First-principles data

crystal & case & method & remark & result \\
\hline
amorphous Ga-Zn-O with Ga:Zn = 1:5 & Zn atom (bonded to 4 O; 3.83 Å from the defect) at an O vacancy holding one H (charge -1; as H on metal; the missing O was bonded to 4 Zn; nearest metals Zn at 1.9 Å, Zn at 2.0 Å, Zn at 2.1 Å, Zn at 2.2 Å and Zn at 3.4 Å) & DFT (r2SCAN) & such values missed their lab check; a learned potential made the glass; it may ionize in a larger cell; metals trap two of the electrons, and in HSE06 such forms are almost never as stable as charge +1 & nuclear quadrupole coupling constant C_Q of ⁶⁷Zn 11.3 MHz; quadrupolar asymmetry 0.41 \\
amorphous In-Ga oxide (In:Ga = 3:1) & O atom (bonded to 2 In and 2 Ga at 1.98 to 2.24 Å), defect-free, quenched sample 7 & HSE06 on r2SCAN geometries & such values missed their lab check; a learned potential made the glass & electric quadrupole coupling constant C_Q of the O-17 nucleus -2.65 MHz \\